Calculated properties

## aqueous conversion of [TiF(H2O)5]³⁺ (octahedral, singlet) to [TiF(H2O)7]³⁺ (dodecahedral, singlet), any H2O consumed or released counted as liquid water
ωB97M-V/SMD//B3LYP-D4 with no outer waters results
remark: not checked against measurements
standard ΔG at 25 °C: 23.1 kJ/mol

## amorphous phase of In-Ga-Zn-O with 3:2:1 cation stoichiometry, O atom (neighbours Ga at 1.92 Å (which has 3 O), In at 2.16 Å (5 O), Zn at 2.19 Å (5 O), In at 2.32 Å (6 O); 3.04 Å from the defect) at an O vacancy holding one H (charge 0; as H on metal; the missing O was bonded to 2 In, 1 Ga and 1 Zn; nearest metals Ga at 1.9 Å, In at 2.4 Å, Zn at 2.5 Å, In at 2.6 Å and In at 3.6 Å)
LAK on r2SCAN geometries results
remark: not checked against measurements; a learned potential made the glass; it may ionize in a larger cell; this form is never the stable one in HSE06
¹⁷O a_iso: -41.2 MHz
smallest-magnitude ¹⁷O A-tensor principal component: -33.0 MHz
¹⁷O hyperfine tensor eigenvalue of second-largest magnitude: -33.5 MHz
¹⁷O HFC tensor principal value of greatest magnitude: -57.0 MHz

## clean Ru(0001), reaction AlMe3 → C3H8Al* + H* (by C-H scission; AlMe3 = trimethylaluminium) at a full inhibitor layer of butanethiol (bound by BuSH → C4H9S* + ½ H2; 5.7 per nm²), less one molecule per cell,, A = 1.57 nm², P = 10 Pa
transition-state theory on rev-vdW-DF2//r2SCAN+rVV10 results
remark: not checked against measurements; from a constrained structure, not a true saddle; the top may be a constrained point on the way into the layer; with estimated vibrations
kB T² d ln k/dT for the reaction from the adsorbed state at 250 °C: 0.29 eV
log10 of the rate constant from the adsorbed state in s⁻¹ at 250 °C: 7.7
lg of the reactive collision probability at the surface at 250 °C: -5.7

## an isolated pair of neutral Zr and Tl atoms, lowest electronic state found, positive if the Tl end is positive
scalar-relativistic r2SCAN results
dipole moment at a separation of 0.8 Å: -4.66 D
dipole moment at a separation of 0.9 Å: -4.61 D
dipole moment at a separation of 1 Å: -5.00 D
dipole moment at a separation of 1.1 Å: -5.49 D
dipole moment at a separation of 1.2 Å: -5.88 D
dipole moment at a separation of 1.3 Å: -0.47 D